Simulation summary

HgZn4Se4Te (Imm2) | Stillinger-Weber (force field) (remark: without LO-TO splitting) | maximum zone-center phonon frequency (no LO-TO splitting) 325 1/cm
CoPt₂NiSi₂ (R3m), +1.5% biaxial strain parallel to (0001), zero out-of-plane strain | r²SCAN | DOS within ~0.2 eV of E_F 0.345 states/eV per atom | strain energy per atom 9.332 meV/atom | average in-plane stress (tensile positive) 7.018 GPa